formula	functional	remark	result
a-SiO2-Li2O-B2O3 (molar ratio 74.2:18.9:6.9)	r2SCAN+rVV10	a learned potential made the glass	phonon heat capacity Cv(500 K) in the harmonic approximation 1.12 kJ/(kg K); phonon heat capacity Cv(600 K) in the harmonic approximation 1.20 kJ/(kg K)
a-Si0.23C0.2N0.31H0.26 (density 2.621 g/cm³)	r2SCAN+rVV10	a learned potential made the glass	phonon heat capacity Cv(100 K) in the harmonic approximation 0.188 kJ/(kg K); phonon heat capacity Cv(150 K) in the harmonic approximation 0.357 kJ/(kg K); phonon heat capacity Cv(200 K) in the harmonic approximation 0.520 kJ/(kg K); phonon heat capacity Cv(250 K) in the harmonic approximation 0.670 kJ/(kg K); phonon heat capacity Cv(300 K) in the harmonic approximation 0.805 kJ/(kg K); phonon heat capacity Cv(400 K) in the harmonic approximation 1.03 kJ/(kg K)
a-Se44Te26As17Sb13	r2SCAN+rVV10	a learned potential made the glass	phonon heat capacity Cv(100 K) in the harmonic approximation 0.199 kJ/(kg K); phonon heat capacity Cv(150 K) in the harmonic approximation 0.227 kJ/(kg K); phonon heat capacity Cv(200 K) in the harmonic approximation 0.239 kJ/(kg K); phonon heat capacity Cv(250 K) in the harmonic approximation 0.246 kJ/(kg K); phonon heat capacity Cv(300 K) in the harmonic approximation 0.249 kJ/(kg K); phonon heat capacity Cv(400 K) in the harmonic approximation 0.253 kJ/(kg K)
amorphous Ta42Hf30Sr15Zr13 oxide	r2SCAN+rVV10	a learned potential made the glass	phonon heat capacity Cv(100 K) in the harmonic approximation 0.136 kJ/(kg K); phonon heat capacity Cv(150 K) in the harmonic approximation 0.198 kJ/(kg K); phonon heat capacity Cv(200 K) in the harmonic approximation 0.245 kJ/(kg K); phonon heat capacity Cv(250 K) in the harmonic approximation 0.281 kJ/(kg K); phonon heat capacity Cv(300 K) in the harmonic approximation 0.308 kJ/(kg K); phonon heat capacity Cv(400 K) in the harmonic approximation 0.342 kJ/(kg K)
Co74P21Ga5 metallic glass	r2SCAN meta-GGA	a learned potential made the glass	phonon heat capacity Cv(100 K) in the harmonic approximation 0.234 kJ/(kg K); phonon heat capacity Cv(150 K) in the harmonic approximation 0.323 kJ/(kg K); phonon heat capacity Cv(200 K) in the harmonic approximation 0.372 kJ/(kg K); phonon heat capacity Cv(250 K) in the harmonic approximation 0.401 kJ/(kg K); phonon heat capacity Cv(300 K) in the harmonic approximation 0.418 kJ/(kg K); phonon heat capacity Cv(400 K) in the harmonic approximation 0.438 kJ/(kg K)
Zr54Ni21Cu17Si8 metallic glass	r2SCAN meta-GGA	a learned potential made the glass	phonon heat capacity Cv(100 K) in the harmonic approximation 0.220 kJ/(kg K); phonon heat capacity Cv(150 K) in the harmonic approximation 0.272 kJ/(kg K); phonon heat capacity Cv(200 K) in the harmonic approximation 0.296 kJ/(kg K); phonon heat capacity Cv(250 K) in the harmonic approximation 0.308 kJ/(kg K); phonon heat capacity Cv(300 K) in the harmonic approximation 0.316 kJ/(kg K); phonon heat capacity Cv(400 K) in the harmonic approximation 0.324 kJ/(kg K)
a-Si0.91Y0.09O1.5N0.31	r2SCAN+rVV10	a learned potential made the glass	phonon heat capacity Cv(100 K) in the harmonic approximation 0.231 kJ/(kg K); phonon heat capacity Cv(150 K) in the harmonic approximation 0.371 kJ/(kg K); phonon heat capacity Cv(200 K) in the harmonic approximation 0.490 kJ/(kg K); phonon heat capacity Cv(250 K) in the harmonic approximation 0.591 kJ/(kg K); phonon heat capacity Cv(300 K) in the harmonic approximation 0.676 kJ/(kg K); phonon heat capacity Cv(400 K) in the harmonic approximation 0.804 kJ/(kg K)
amorphous Si91C9 at 2.411 g/cm³	r2SCAN+rVV10	a learned potential made the glass	phonon heat capacity Cv(100 K) in the harmonic approximation 0.283 kJ/(kg K); phonon heat capacity Cv(150 K) in the harmonic approximation 0.451 kJ/(kg K); phonon heat capacity Cv(200 K) in the harmonic approximation 0.578 kJ/(kg K); phonon heat capacity Cv(250 K) in the harmonic approximation 0.667 kJ/(kg K); phonon heat capacity Cv(300 K) in the harmonic approximation 0.729 kJ/(kg K); phonon heat capacity Cv(400 K) in the harmonic approximation 0.806 kJ/(kg K)